First-principles data

## HfMoN2 (P-6)
SevenNet-l3i5 (machine-learned potential) results
formation energy: -1.02 eV per atom